{"formula": "B2 ScPt", "sg": "Pm-3m", "xc": "r2SCAN", "shear modulus [GPa]": 43.1, "Young's modulus [GPa]": 118}
{"formula": "Rb3Ga5As14", "sg": "P23", "xc": "r2SCAN+rVV10", "shear modulus [GPa]": 27, "Young's modulus [GPa]": 66}
{"formula": "CoNi2NaO6", "sg": "I41/amd, tetragonal", "xc": "r2SCAN+U+rVV10", "shear modulus [GPa]": 49, "Young's modulus [GPa]": 132}
{"formula": "V2O3", "sg": "C2/c", "xc": "r2SCAN+U", "shear modulus [GPa]": 98, "Young's modulus [GPa]": 255, "measured": "V2O3 (α-Al2O3 type (trigonal), R-3c): shear modulus 80.18 GPa (single crystal, 273 K, Hill average, ultrasonic pulse)"}
{"formula": "germanium ditelluride", "sg": "I-42d, tetragonal", "xc": "r2SCAN+rVV10", "shear modulus [GPa]": 10, "Young's modulus [GPa]": 24}
{"formula": "Ni9Al8Si8", "sg": "F-43m", "xc": "r2SCAN", "shear modulus [GPa]": 79, "Young's modulus [GPa]": 205}
{"formula": "MgCa2Se2F2", "sg": "R-3m, rhombohedral", "xc": "r2SCAN", "shear modulus [GPa]": 40, "Young's modulus [GPa]": 101}
{"formula": "Sc4Rh3Sn", "sg": "P4/mmm", "xc": "r2SCAN", "shear modulus [GPa]": 50, "Young's modulus [GPa]": 131}
{"formula": "Cu6Dy4S9", "sg": "P-3m1, trigonal", "xc": "r2SCAN", "shear modulus [GPa]": 34, "Young's modulus [GPa]": 89}
{"formula": "V3Ta5Cs8N16", "sg": "P-43m, cubic", "xc": "r2SCAN", "shear modulus [GPa]": 41, "Young's modulus [GPa]": 108}
{"formula": "Fe13Y8Ba2", "sg": "P-3m1, trigonal", "xc": "r2SCAN", "shear modulus [GPa]": 17, "Young's modulus [GPa]": 44}
{"formula": "Mg3CaO4", "sg": "R-3m, rhombohedral", "xc": "r2SCAN", "shear modulus [GPa]": 108, "Young's modulus [GPa]": 261}
{"formula": "CdBe4Te5", "sg": "C2", "xc": "r2SCAN+rVV10", "shear modulus [GPa]": 33, "Young's modulus [GPa]": 83}
{"formula": "Ru15NiSi16", "sg": "Fm-3m, cubic", "xc": "r2SCAN", "shear modulus [GPa]": 102, "Young's modulus [GPa]": 272}
{"formula": "Sc3O", "sg": "P63/mcm, hexagonal", "xc": "r2SCAN", "shear modulus [GPa]": 55, "Young's modulus [GPa]": 137}
{"formula": "Sn16MoGe15Si31As", "sg": "P1, triclinic", "xc": "r2SCAN", "shear modulus [GPa]": 45, "Young's modulus [GPa]": 112}